| compound | symmetry | system | functional | result | lab value |
|---|---|---|---|---|---|
| calcium tellurite | P2_1, monoclinic | - | AMSET (on r2SCAN's bands) | mobility of electrons in the photodiode 1.7 cm²/(V s); mobility of holes in the photodiode 0.7 cm²/(V s) | - |
| thoreaulite (SnTa2O6) | - | - | r2SCAN+rVV10 | bulk modulus 127 GPa | - |
| DySe | Fm-3m | - | r2SCAN | least plasma energy over polarisations 6.68 eV; ratio of the second-greatest to the greatest of the three principal plasma energies 1; share of sunlight that a flat surface absorbs 27 %; transmittance of daylight through a film 200 nm thick 0.00 %; plasmonic quality −ε1/ε2 at 555 nm 1.83; reflectance at 555 nm 66 % | - |
| Zr4CN | I4_1md, tetragonal | - | r2SCAN | net magnetic moment 0.00 μB per atom | - |
| Mn2Pd3 | I4/mmm, tetragonal | - | r2SCAN | net magnetic moment 0.00 μB per atom | - |
| alpha-germanium monoselenide | - | - | vdW-DF-cx | formation energy -0.24 eV per atom | formation enthalpy -50.3 kJ/mol (298.15 K) |
| Sr3Ni4Cu2P6 | Immm, orthorhombic | - | r2SCAN | bulk modulus 85 GPa | - |
| Rb2Te3 | Pnma, orthorhombic | - | r2SCAN's bands fitted to HSE06's (with spin-orbit coupling) | band gap of the bands used, in HSE06 with spin-orbit coupling 1.35 eV | - |
| KPt2S3 | R-3m, rhombohedral | gap: HSE06, wavelength: 1550, thickness: 500 | an independent-particle absorption spectrum (r2SCAN, shifted to HSE06's gap) | computed height of the onset of absorption above the band gap 0.03 eV; refractive index at 1550 nm 2.80; birefringence at 1550 nm 0.636 | - |
| Pd2InAs(010) surface | P2_1/c, monoclinic | - | r2SCAN | work function 4.52 eV | - |
| Hf2Ni | I4/mcm | (301) surface, no spin | r2SCAN | work function 3.76 eV | - |
| Na2Sr2Ag15 | R-3m, rhombohedral | - | PBEsol | volume 19.8 Å³ per atom | - |